At the r²SCAN level, a Ga atom (bonded to 4 O; 3.84 Å from the defect) at an O vacancy (charge 0; the missing O was bonded to 1 Ga and 3 Zn; nearest metals Zn at 1.5 Å, Ga at 1.7 Å, Zn at 2.2 Å, Zn at 2.2 Å and Zn at 3.3 Å) in amorphous Ga-Zn oxide (Ga:Zn = 1:2) (remark: such values missed their lab check; a learned potential made the glass) shows a gallium-71 quadrupolar coupling C_Q of 13.2 MHz and an electric-field-gradient (EFG) asymmetry η of 0.74.
At the r²SCAN level, an O atom (bonded to 2 In and 1 Ga; 2.77 Å from the defect) at an O vacancy (charge 0; the missing O was bonded to 2 In and 2 Ga; nearest metals Ga at 1.3 Å, In at 1.9 Å, In at 2.2 Å, Ga at 2.6 Å and Ga at 3.6 Å) in indium gallium oxide (amorphous, 1 In per 1 Ga) (remark: not checked against measurements; a learned potential made the glass; with the core hole its sign may differ) shows an initial-state O 1s core-level binding energy shift relative to the O average in the defect-free film of -0.46 eV and an initial-state O 1s core-level shift (CLS) from the same atom's binding energy in the pristine structure of -0.01 eV.
According to PBEsol on HSE06 geometries, the indium-tantalum pair (In_Hf–Ta_Hf) in monoclinic HfO2 (charge +1, spin 1/2, about C1 symmetry, nucleus: Ta with 7 O at 1.93 to 2.25 Å, part of the defect, 3.71 Å from the atom with the most spin) has a ∫(ρ↑ − ρ↓) dV over the atom's Voronoi cell of -0.003 electrons.
According to transition-state theory on RPBE with PBEsol's prefactor, Ir/Ir(111), single adatom at a B-type step with alternating Ir and Co edge atoms (remark: the same calculation in r2SCAN+rVV10 missed its lab check on barriers; the adatom is metastable, as it's lower once it enters or rearranges the surface; the added element's arrangement is assumed) has an adatom jump rate per path on the terrace at 25 °C of 2.1e+06 s⁻¹, an adatom jump rate per path on the terrace at 100 °C of 3.5e+07 s⁻¹, an adatom jump rate per path on the terrace at 250 °C of 8.8e+08 s⁻¹ and an adatom jump rate per path on the terrace at 400 °C of 5.2e+09 s⁻¹.
At the ωB97X-D3(BJ) level, the gas-phase protolysis Ga(C2H5)3 + CH3C(O)OH → Ga(CH3C(O)O)(C2H5)2 + C2H6 shows a length of the new gallium–oxygen bond in the first reaction product of 2.04 Å, a Mayer bond order of the first product's new gallium–oxygen bond of 1.02, a q_Ga (Hirshfeld, product 1) of 0.52 e, a H-C distance (new bond, second product) of 1.10 Å and a H-C Mayer BO (bond formed, product 2) of 0.98.
At the PBEsol ΔSCF on r2SCAN+rVV10 geometries level, an F atom (in F5Mo; bonded to Mo) of the adsorbed product of the step MoF6 → MoF5* + F* on pristine copper (111) substrate (θ = 1.14 nm⁻²) (remark: its lab check passed, but had no case like this; may be in another magnetic state; the product may have lower forms) shows a F 1s binding energy (referenced to the Fermi level, calibrated to one measured line) of 683.50 eV.
At the HISS level, a Ga vacancy near the SiO2 interface on both polar faces of Al0.25Ga0.75N (0.8 Å into the Al0.25Ga0.75N from interface 1, the metal face, (0001), of Al0.25Ga0.75N against SiO2, at a site bonded to 3 N + 1 O, Fermi level at the VBM of Al0.25Ga0.75N, against α-Ga) (remark: one site in one model; includes a wider rearrangement of the stack; not converged with the cell's size; a hybrid's energy for a metal is a doubtful reference; not checked against measurements) shows an E_f (q = -1) of 9.33 eV and an E_f (q = -3) of 15.07 eV.
At the LC-ωPBE-D3(BJ)/SMD//B3LYP-D4 level, the aqueous cleavage of the Si-C bond of Si(OH)2F-CH2SiH3 (a cluster model of SiC or SiCO) by water (helped by NH3) (associative pathway, 3 additional explicit waters, etchant concentration 1 mol/L) (remark: this method missed its lab check; the change with temperature is unreliable) shows a log10 of the per-bond transition state theory rate in s⁻¹ at 80 °C in 1 M etchant of -9.1.